Simulation summary

HfZrO₄ (hafnium zirconate) (P2₁), bismuth atom occupying a zirconium lattice site, ordered phase of the alloy / r²SCAN with HSE06 band edges (remark: a further charge may be stable; this method missed its lab check) / most positive thermodynamically stable charge state: 1 e / minimum stable charge state: -1 e
AlSb (F-43m), interstitial Na / r²SCAN+rVV10 with HSE06 band edges (remark: a lower state may be missing) / most positive thermodynamically stable charge state: 1 e / minimum stable charge state: 0.00 e
zinc blende cadmium monosulfide, aluminum atom occupying a cadmium lattice site / DD-RSH-CAM (remark: a further charge may be stable; this method missed its lab check) / most positive thermodynamically stable charge state: 1 e / minimum stable charge state: 0.00 e
zinc-blende GaAs (F-43m), interstitial Si / HSE (remark: a lower state may be missing; this method missed its lab check) / most positive thermodynamically stable charge state: 2 e
2H-tungsten(IV) sulfide (P6₃/mmc), cobalt atom occupying a tungsten lattice site / HSE (remark: this method missed its lab check) / most positive thermodynamically stable charge state: 0.00 e / minimum stable charge state: -2 e
ScAl₇N₈ (Cm), chlorine atom occupying a nitrogen lattice site, atomically ordered alloy, substitution at the 2a Wyckoff site, 4 neighbouring Al atoms, average site–Al distance 1.94 Å / DD-RSH-CAM / most positive thermodynamically stable charge state: 2 e / minimum stable charge state: -1 e
CuAu-I GaAlAs₂, hafnium atom occupying a gallium lattice site, ordered phase of the alloy / DD-RSH-CAM (remark: this method missed its lab check) / most positive thermodynamically stable charge state: 1 e / minimum stable charge state: 0.00 e
α-diarsenic triselenide, molybdenum atom occupying an arsenic lattice site, occupying 4e with 3 Se neighbours at an average 2.43 Å / HSE (remark: a lower state may be missing; a charge may not be stable) / most positive thermodynamically stable charge state: 2 e
ferroelectric orthorhombic zirconium(IV) oxide, vanadium atom occupying a zirconium lattice site / HSE (remark: this method missed its lab check) / most positive thermodynamically stable charge state: 1 e / minimum stable charge state: -2 e
wurtzite InN (P63mc), interstitial Al / HSE (remark: a further charge may be stable; a lower state may be missing; this method missed its lab check) / most positive thermodynamically stable charge state: 3 e / minimum stable charge state: 0.00 e
beta-Ga2O3 (C2/m), interstitial Co / HSE (remark: a lower state may be missing; a charge may not be stable; the carriers may be the host's own; a further charge may be stable; this method missed its lab check) / most positive thermodynamically stable charge state: 4 e
rhombohedral moly disulfide, zinc atom occupying a molybdenum lattice site / r²SCAN+rVV10 with HSE06 band edges / most positive thermodynamically stable charge state: 0.00 e / minimum stable charge state: -2 e
InAl7N8 (Cm), As on In's site, an ordered alloy / DD-RSH-CAM (remark: a further charge may be stable) / most positive thermodynamically stable charge state: 2 e / minimum stable charge state: 0.00 e
alpha-trisilicon tetranitride (P31c), interstitial manganese / DD-RSH-CAM (remark: a lower state may be missing; this method missed its lab check) / most positive thermodynamically stable charge state: 2 e / minimum stable charge state: -4 e
BN (boron nitride) (F4̄3m), interstitial aluminum / HSE (remark: a lower state may be missing; the guest may have taken a host atom's site; a further charge may be stable; this method missed its lab check) / most positive thermodynamically stable charge state: 3 e / minimum stable charge state: -1 e
3C-carborundum, cobalt atom occupying a carbon lattice site / DD-RSH-CAM (remark: a lower state may be missing; a further charge may be stable; this method missed its lab check) / most positive thermodynamically stable charge state: 3 e
wurtzite ZnO (P63mc), N on O's site / DD-RSH-CAM (remark: this method missed its lab check) / most positive thermodynamically stable charge state: 1 e / minimum stable charge state: -1 e
2H-molybdenum(IV) selenide (P6₃/mmc), interstitial magnesium / DD-RSH-CAM (remark: a further charge may be stable; a lower state may be missing; this method missed its lab check) / most positive thermodynamically stable charge state: 2 e / minimum stable charge state: 0.00 e
zinc blende aluminium arsenide, cadmium atom occupying an aluminum lattice site / HSE (remark: a further charge may be stable; not checked against measurements) / most positive thermodynamically stable charge state: 0.00 e / minimum stable charge state: -1 e
2H-tungsten(IV) selenide (P6₃/mmc), erbium atom occupying a tungsten lattice site / DD-RSH-CAM (remark: this method missed its lab check) / most positive thermodynamically stable charge state: 0.00 e
2H-aluminium nitride, lead atom occupying an aluminum lattice site / r²SCAN with HSE06 band edges (remark: this method missed its lab check) / most positive thermodynamically stable charge state: 1 e / minimum stable charge state: -1 e
antiferroelectric lead(II) zirconate, tin atom occupying a lead lattice site, 4g Wyckoff position, first coordination shell of 4 oxygen atoms at an average distance of 2.50 Å / HSE / most positive thermodynamically stable charge state: 2 e
hexagonal lanthanum sesquioxide (P3̄m1), interstitial ruthenium / r²SCAN with HSE06 band edges (remark: a lower state may be missing; a further charge may be stable; a charge may not be stable; the carriers may be the host's own) / most positive thermodynamically stable charge state: 6 e
In₄AsP₃ (P4̄3m), interstitial copper, ordered phase of the alloy / HSE (remark: a lower state may be missing; this method missed its lab check) / most positive thermodynamically stable charge state: 1 e / minimum stable charge state: 0.00 e